We ran r2SCAN meta-GGA on K2 O6 Ta1 Zr1 in Fm-3m, cubic and found that its lattice constant a is 8.174 Å. We ran r2SCAN meta-GGA on Te_P (site 2 of 2) in alpha-cadmium diphosphide (1 in every 16 substituted) and found that its lattice constant a is 10.05 Å, its lattice constant b is 5.457 Å, its lattice constant c is 5.297 Å, its mean distance from the doped site to its 2 nearest neighbours is 2.603 Å and its change in volume per atom is 3.459 %. We ran r2SCAN meta-GGA on Sc_Ca (next to 6 Ga and 2 Ni) in Ca3 Ga3 Ni1 in P-1, triclinic (1 in every 12 substituted) and found that its lattice constant a is 4.118 Å, its lattice constant b is 5.894 Å, its lattice constant c is 14.00 Å, its mean distance from the doped site to its 8 nearest neighbours is 2.987 Å and its change in volume per atom is -2.052 %. We ran r2SCAN meta-GGA on Ag2 Ge1 Mg1 O4 in I-4, tetragonal and found that its lattice constant a is 5.057 Å, its lattice constant c is 8.593 Å, its density is 5.693 g/cm³, its mean distance to the nearest neighbour is 1.939 Å and its mean distance from Ag to its 4 nearest neighbours is 2.382 Å. When Nb3 Rh1 in P4/mmm, tetragonal is calculated with r2SCAN meta-GGA, the lattice constant a is 4.533 Å and the lattice constant c is 3.271 Å. When Cu1 Mg5 Rh6 in Immm, orthorhombic is calculated with r2SCAN meta-GGA, the lattice constant a is 4.337 Å, the lattice constant b is 6.115 Å, the lattice constant c is 13.00 Å, the density is 7.730 g/cm³, the mean distance to the nearest neighbour is 2.619 Å and the shortest distance between two atoms is 2.593 Å. When sodium tungstate in I41/amd, tetragonal is calculated with r2SCAN meta-GGA, the lattice constant a is 6.421 Å and the lattice constant c is 9.085 Å. We ran r2SCAN meta-GGA on Hg_Cd in As4 Cd2 Ge1 in Pnma, orthorhombic (1 in every 8 substituted) and found that its lattice constant a is 7.297 Å, its lattice constant b is 7.469 Å, its lattice constant c is 12.75 Å, its mean distance from the doped site to its 4 nearest neighbours is 2.719 Å and its change in volume per atom is 0.083 %. When Au1 La1 Y1 Zn1 in P4mm, tetragonal is calculated with r2SCAN meta-GGA, the lattice constant a is 3.661 Å and the lattice constant c is 7.347 Å. We ran r2SCAN meta-GGA on Pb_Ta in L12 TaRh3 (1 in every 8 substituted) and found that its lattice constant a is 3.879 Å, its mean distance from the doped site to its 12 nearest neighbours is 2.806 Å and its change in volume per atom is 1.182 %. We ran r2SCAN meta-GGA on Nb_Sn in Ba1 Hg1 S4 Sn1 in Ama2, orthorhombic (1 in every 4 substituted) and found that its lattice constant a is 10.93 Å, its lattice constant b is 10.85 Å, its lattice constant c is 6.712 Å, its mean distance from the doped site to its 4 nearest neighbours is 2.322 Å and its change in volume per atom is -0.651 %. We ran r2SCAN meta-GGA on Al5 Ga1 in P-3m1, trigonal and found that its lattice constant a is 2.831 Å and its lattice constant c is 13.87 Å.